compound; system; theory; remark; relaxed d_min(vac–W) [Å]; relaxed d_min(vac–Si) [Å]; relaxed d_min(vac–O) [Å]; relaxed d_min(vac–Hf) [Å]; distance from the moved O to the nearest W (after relaxation) [Å]; distance from the moved O to the nearest Si (after relaxation) [Å]
slab of Pca2_1 Hf0.5Zr0.5O2(001) in contact on both sides with the Si face of short-circuited WSi2(001) electrodes; 8 cation planes thick, ordered alloy, tetragonal WSi2 strained to fit the film, abrupt single-domain model, polarization counted from cubic fluorite, polarized from bottom to top, with one O moved from the film's outermost layer into the electrode at the bottom interface, one per 53 Å², neutral cell; r2SCAN+rVV10; not checked against measurements; 2.33; 2.15; 2.46; 2.35; 2.11; 1.81